| compound | space group | case | theory | remark | calculated bandgap energy [eV] |
|---|---|---|---|---|---|
| C13H11Br2N2Sb | Cm | at 8 GPa | HSE | doubtful: the cell isn't fully relaxed | 2.55 |
| Pd5Cu3 | I4mm | on the lattice of Ag5Cu3 | r2SCAN+D3(BJ)-ATM | - | 0.00 |